Computed values

beta-Ba2TiO4
functional: DFT-r2SCAN
crystallographic density D_x: 5.16 g/cm^3
energy above the convex hull of competing phases: -21 meV per atom
cohesive energy E_c: 6.16 eV/atom
measured: density 5.3 g/cm³ (pycnometric)